Calculated properties

[ωB97M-V/SMD//B3LYP-D4] Ta-O bond breaking by Cl⁻(aq) in Ta2O5 modeled as a TaO(OH)2-OTaO(OH)2 cluster, 3 further explicit waters, etchant at 1 mol/L, a path on which the metal first binds the new group (remark: this method missed its lab check; the change with temperature is unreliable; the metal has fewer neighbors than in many solids, so may react far more easily than its film; the metal may hold too few waters; ωB97M-V's barriers on metals are below measured ones; forms with a further bridge, which can be much lower, were left out): activation free energy at 80 °C (largest rise from the reactants or any earlier minimum, on or off the pathway) = 64.2 kJ/mol, log10 of the Eyring rate constant per bond (s⁻¹) at 80 °C and 1 M etchant = 3.4
[ωB97M-V//ωB97X-D3(BJ)] formation of the loosely bound complex In(OH2)⁻ and a free Cl atom by DEA to InCl(OH2) in the gas phase (remark: not checked against measurements): thermochemical threshold Eth(0 K) = 4.19 eV
[LAK on r2SCAN geometries] amorphous Ga-Zn-O with Ga:Zn = 1:2, Zn atom (neighbours O at 1.90, 1.94 and 1.96 Å; nearest metal Ga at 2.97 Å; 3.85 Å from the defect) at an O vacancy (charge +1; the missing O was bonded to 1 Ga and 3 Zn; nearest metals Ga at 2.0 Å, Zn at 2.1 Å, Zn at 2.3 Å, Zn at 2.4 Å and Zn at 3.5 Å) (remark: a learned potential made the glass; this form is never the stable one in HSE06): s-orbital spin population in the atom's PAW sphere = 0.004 electrons, l = 1 projected spin population in the atom's PAW augmentation sphere = 0.002 electrons, d contribution to the atomic spin moment inside the PAW sphere = 0.001 electrons
[transition-state theory with Eckart tunneling on ωB97M-V//ωB97X-D3(BJ)] MoCl5 + HI → MoCl4I + HCl (gas-phase protonolysis) (remark: this method missed its lab check on rates): log10 per-collision reaction probability (HPL, 100 °C) = -8.7, log10 per-collision reaction probability (HPL, 200 °C) = -7.7, log10 per-collision reaction probability (HPL, 300 °C) = -7.1, log10 per-collision reaction probability (HPL, 400 °C) = -6.6
[r2SCAN] Si-I, substitutional Co impurity, net spin 1 μB at charge 0 and 2 μB at charge -1 (remark: may be a broken-symmetry spin state): mass-weighted structural difference ΔQ = (Σ mi ΔR_i²)^½ between charge states 0 and -1 = 1.48 amu^½ Å, largest atom displacement on changing charge state, 0/-1 = 0.09 angstrom
[PBE0-D3(BJ)//ωB97X-D3(BJ)] the gas-phase dissociative electron attachment e⁻ + Ge(SH) → Ge⁻ + SH (remark: not checked against measurements): thermochemical threshold Eth(0 K) = 2.07 eV
[r2SCAN+rVV10] tetragonal (P42/nmc) Hf0.5Zr0.5O2 with Ge on 6.25% of the cation sites, clamped to the polar phase's (111) plane at +3% biaxial strain, in its own lowest orientation, one quasi-random Hf15Zr15Ge2O64 cell (remark: the tetragonal cell is distorted, and is tetragonal only on average): effective coordination number (ECN) of O = 3.0, mean bond distance of O to its bonded neighbours = 2.098 angstrom
[binary-encounter-Bethe (BEB) theory on Hartree-Fock orbitals with an ωB97M-V threshold] gaseous PtHMe3, name: hydridotrimethylplatinum (remark: not checked against measurements; Hartree-Fock's electronic state may differ from DFT's): total cross section for ionization by electron impact at 10 eV = 0.345 Å², total cross section for ionization by electron impact at 12 eV = 0.776 Å², total cross section for ionization by electron impact at 15 eV = 2.21 Å², total cross section for ionization by electron impact at 20 eV = 5.70 Å², total cross section for ionization by electron impact at 30 eV = 10.6 Å², total cross section for ionization by electron impact at 50 eV = 14.6 Å²
[r2SCAN] corundum-type Ga2O3, substitutional P on the Ga site, charge +2: smallest eigenvalue of the on-site force-constant matrix of P = 27.9 eV/Å², P self-force constant in the principal direction of intermediate stiffness = 32.5 eV/Å², on-site force constant of P along the stiffest direction = 32.5 eV/Å²
[rev-vdW-DF2] CH3NC(CH3)(O)NCH3 on Co(0001): closest N(ads)–Co(surf) contact = 1.96 angstrom, closest O(ads)–Co(surf) contact = 1.87 angstrom, maximum C-N bond length within the adsorbate = 1.53 angstrom, C-C bond length of the adsorbed species = 1.52 angstrom, C–O bond distance in the adsorbate = 1.36 angstrom
[PBE0-D3(BJ)//ωB97X-D3(BJ)] gas-phase dissociative ionization e⁻ + SiMe2(NCO) → SiMe2⁺ + NCO + 2 e⁻ (remark: not checked against measurements): thermochemical threshold Eth(0 K) = 11.82 eV
[optB88-vdW//rev-vdW-DF2] the reaction CHCHCCHCHC* → CCHCHC* + C2H2* on W(110) (remark: not checked against measurements): reaction energy with each species adsorbed separately = -1.13 eV
[transition-state theory on HSE06-D3(BJ)//r2SCAN+rVV10] a-SiO2 with an OH site density of 4.1 sites/nm², reaction O-H* + Hf(MeCp)2Me(OMe) → O-Hf(MeCp)2Me* + MeOH (Hf(MeCp)2Me(OMe) = methoxo(methyl)bis(methylcyclopentadienyl)hafnium) at a full inhibitor layer of (dimethylamino)trimethylsilane (bound by SiMe3(NMe2) + H* → SiC3H9* + C2H7N; 2.8 per nm²), less one molecule per cell,, 1.45 nm² cell, gas at 10 Pa (remark: not checked against measurements; one patch of a glass that a learned potential made; the separated products may be too high; the slab has a lower form; with estimated vibrations): EA (Arrhenius) for volatile product desorption at 250 °C = 0.45 eV, 250 °C desorption rate constant of the gaseous product, as log10(k/s⁻¹) = 12.5
[LAK on r2SCAN geometries] a-InGaZnO4 (cooling rate 270 K/ps), Ga atom (neighbours O at 1.79, 1.83, 1.85 and 1.99 Å; nearest metal Ga at 2.72 Å; 3.15 Å from the defect) at an O vacancy (charge +2; the missing O was bonded to 2 In and 1 Ga; nearest metals In at 2.6 Å, In at 2.6 Å, Zn at 2.8 Å, In at 2.9 Å and Ga at 3.1 Å) (remark: such values missed their lab check; a learned potential made the glass): ⁷¹Ga NMR quadrupolar coupling parameter C_Q = 28.0 MHz, ηQ = 0.37
[B2GP-PLYP-D3(BJ)//ωB97X-D3(BJ)] gas-phase dissociative ionization e⁻ + SnMe3Et → SnMe3 + C2H5⁺ + 2 e⁻ (remark: not checked against measurements): thermochemical threshold Eth(0 K) = 10.85 eV
[r2SCAN ΔSCF on r2SCAN+rVV10 geometries] HfO2 (amorphous, 6.7 surface OH per nm²), Cl atom (bonded to Hf of the surface) of reacted HCl (split into Cl (on Hf) and H (on O)), coverage 0.84 per nm² (remark: its lab check passed, but had no case like this; one small patch, and a learned potential made the glass; other products may be lower): EB(Cl 2p3/2) (adsorbate-free surface E_vac = 0, calibrated to one experimental line) = 202.97 eV
[r2SCAN-D4//PBE0-D3(BJ)] gas-phase reaction Sn(OtBu)4 → Sn(OH)(OtBu)3 + Me2C=CH2 (remark: not checked against measurements): ΔH(298 K) of reaction = 69.8 kJ/mol
[ωB97X-D3(BJ)] gaseous NiOCl⁻, triplet, anion of: chlorooxonickel: nickel–oxygen distance = 1.644 angstrom, nickel–chlorine distance = 2.171 angstrom, ∠Cl–Ni–O = 180 °
[HSE06] 4H-SiC (P63mc), interstitial Mo, in its lowest form at each charge (remark: not checked against measurements): CTL (+1/0) referenced to the valence band edge, cell volume changed hydrostatically by -1.5% = 1.838 eV, CTL (+1/0) referenced to the valence band edge, cell volume changed hydrostatically by +1.5% = 1.857 eV, ε(+1/0) − E_VBM at -2% biaxial (001) strain = 1.887 eV, ε(+1/0) − E_VBM at +2% biaxial (001) strain = 1.657 eV, defect level E(+1/0) − Ev in the most stable orientation, uniaxially stressed along [100] to -1% strain = 1.800 eV, defect level E(+1/0) − Ev in the most stable orientation, uniaxially stressed along [100] to +1% strain = 1.789 eV
[RPBE + a wind-force scattering model] PdSi (Pnma), jump of one host Pd atom into a neighboring Pd vacancy, 2.88 Å jump with fractional vector -0.5, 0, 0.12 (remark: the same calculation in r2SCAN missed its lab check; its sign is often wrong in transition metals): electron-wind parameter K = ρZ_wind for I ∥ jump vector, counted negative when the wind drives the atom along the electron flow = -170 μΩ-cm
[r2SCAN+rVV10] cubic ZnTe (F-43m, #216), Co at an interstitial site: minimum Co–Zn interatomic distance in charge state +1 = 2.67 angstrom, minimum Co–Zn interatomic distance in charge state -2 = 2.33 angstrom
[RPBE//rev-vdW-DF2] *CH3CH2CH3 → *CH3CHCH3 + *H on the Ni/Si-terminated NiSi(111) facet: transition-state energy referenced to the vapor-phase reactant = 1.54 eV
[ωB97M(2) with measured sublimation enthalpies] the reaction Mo(acac)3(g) + 9 O2(g) → Mo(s) + 9 CO2(g) + 6 CO(g) + 21/2 H2(g), acac: acetylacetonate (remark: the same calculation in ωB97M-V missed its lab check): enthalpy of reaction at 298 K = -30.33 eV
[PBE0-D3(BJ)/SMD//B3LYP-D4] attack of HF in water that breaks the Si-Si bond of SiH(GeH3)(SiH3)-SiH3 (a model cluster for SiGe), 3 further explicit waters, etchant at 1 mol/L, associative path (remark: this method missed its lab check; in ωB97M-V/SMD it lies below a neighboring minimum, so is no barrier from that side): G(TS1) − ΣG(isolated reactants) at 25 °C (Si–F bond formation and 2 H transfers) = 79.8 kJ/mol
[r2SCAN-D4//ωB97X-D3(BJ)] the gas-phase dissociative ionization e⁻ + GaCl3(C2H4) → GaCl2(C2H4) + Cl⁺ + 2 e⁻ (remark: not checked against measurements): thermochemical threshold Eth(0 K) = 17.00 eV
[rev-vdW-DF2] C2H5(ads) → CH3(ads) + CH2(ads) on C49-TiSi2(021) (Si termination, a < c < b) (remark: this method missed its lab check): activation energy from the adsorbed reactant = 2.08 eV
[r2SCAN] unsaturated bond on a Si atom bonded to three other Si atoms, close to the interface of HfO2 on Si(001), 0.7 Å into the Si from interface 2, the lower (001) face of Si against HfO2, total charge 0, reaction: Si-H → bare Si + H in a nearby bond (remark: one path at one site in one model; the products have a lower arrangement; only H's modes are counted; the same calculation in HSE06 missed its lab check): zero-point energy contribution to the forward reaction barrier for hydrogen (¹H) = -0.040 eV, ΔZPE of the forward barrier for D = -0.028 eV, zero-point energy correction to the reverse barrier for hydrogen = -0.064 eV, zero-point correction to the reverse barrier with deuterium = -0.045 eV, ΔE_ZPE (reaction, H) = 0.024 eV, ΔE_ZPE (reaction, D) = 0.017 eV
[transition-state theory on rev-vdW-DF2//r2SCAN+rVV10] a-Ta2O5 with an OH site density of 4.7 sites/nm², reaction C3H9OSi* + H2O → C3H10OSi + OH* at a full inhibitor layer of (dimethylamino)trimethylsilane (bound by SiMe3(NMe2) + H* → SiC3H9* + C2H7N; 3.9 per nm²), 1.27 nm² cell, gas at 10 Pa (remark: r2SCAN+rVV10 missed its lab check on layers' densities and losses; one patch of a glass that a learned potential made; the loss may only thin the layer; the slab has a lower form): common logarithm of the net per-site reaction rate in s⁻¹ at 150 °C, competition from other reactions ignored = -0.3, common logarithm of the net per-site reaction rate in s⁻¹ at 250 °C, competition from other reactions ignored = 0.0, common logarithm of the net per-site reaction rate in s⁻¹ at 350 °C, competition from other reactions ignored = 0.2, common logarithm of the net per-site reaction rate in s⁻¹ at 450 °C, competition from other reactions ignored = 0.4
[a collision-limit estimate on ωB97M-V//PBE0-D3(BJ)] gas-phase reaction Mo(NH2)4 → Mo(NH2)3 + NH2 (remark: not checked against measurements): log10 of the upper-bound first-order rate constant (s⁻¹) in the high-pressure limit at 200 °C = -13.1, log10 of the upper-bound first-order rate constant (s⁻¹) in the high-pressure limit at 300 °C = -7.3, log10 of the upper-bound first-order rate constant (s⁻¹) in the high-pressure limit at 400 °C = -3.3
[one-shot HSE06 on r2SCAN+rVV10 orbitals and geometries] a free-standing (111) film of 5 cation layers cut from polar orthorhombic (Pca21) Hf0.5Zr0.5O2, polar axis c, Hf and Zr in alternate planes, with 1 × (O replaced by 2 Cl) on each face per 45 Å² cell (remark: not checked against measurements; it may have no barrier to the lower form; only metastable): change in ionization potential relative to the bare film (from the bulk VBM, averaged over both surfaces) = 0.59 eV
[PBEsol ΔSCF on r2SCAN+rVV10 geometries] bare Cu(111), surface Cu atom (bonded to 9 Cu, and to C of the adsorbate; 0.1 Å above the adsorbate-free surface's top heavy atom) beside intact adsorbed CF3, coverage 1.14 per nm² (remark: its lab check passed, but had no case like this): Cu 2p3/2 binding energy (referenced to the Fermi level, calibrated to one measured line) = 932.98 eV, XPS chemical shift of Cu 2p3/2 from the substrate component = 0.17 eV
[LDA] wurtzite Al0.83Sc0.17N with La on 16.7% of the cation sites, stress-free, one quasi-random Al32Sc8La8N48 cell, uniform polarization reversal through the layered hexagonal structure (remark: not checked against measurements): energy barrier to polarisation reversal, ΔEb = 174.0 meV per formula unit, energy offset of the reversed-polarization state from the starting state, without dopant migration = -21.1 meV per formula unit, half the switched polarization along c = 108.7 μC/cm2